DFT results

Fe9Co7 (space group Pm-3m), Mn substituting for Fe (next to 8 Fe), 11.1% Mn | PBEsol | unit-cell parameter a: 5.625 Å | doped-site bond distance d_avg, averaged over the 8 nearest neighbours: 2.437 Å | relative change in mean atomic volume: -0.049 %
WMoO6 (space group P4cc) | PBEsol (remark: doubtful) | electron band mass: 0.25 m0
PdNiGeSi (space group Pmn2_1), (010) surface, 11.1 Å film | LDA | vacuum work function: 5.00 eV
In5AlAs6 (space group Cm) | LDA (remark: doubtful: it includes the strain energy of another functional's geometry) | formation energy: -0.22 eV/atom